We ran HSE06 ΔSCF on r²SCAN+rVV10 geometries on an N atom (in C3H9AlNO; bonded to 2 H and Al) of the adsorbed product of the step N-AlMe(OiPr)* + NH3 → N-Al(NH2)(OiPr)* + CH4 (earlier: AlMe2(OiPr) monomer binds at N-H and loses Me as CH4) on β-Si3N4(0001) surface with 6.0 NH2 and 6.0 NH groups per nm² (coverage = 0.67/nm2) (remark: its lab check passed, but had no case like this; the product may have lower forms) and found that its binding energy Eb of the nitrogen 1s level with respect to the vacuum level of the surface without adsorbates (calibrated to one measured line) is 401.48 eV and its nitrogen 1s core-electron binding energy shift (ΔCEBE) from the same level in the substrate is 1.04 eV.

We ran rev-vdW-DF2//r²SCAN+rVV10 on Zr(NEtMe)4 adsorbed on Si(111), with one H on each top Si atom (associative (non-dissociative) adsorption at 0.65 nm⁻²) (remark: not checked against measurements) and found that its adsorption energy E_ads (negative = exothermic) is -0.67 eV.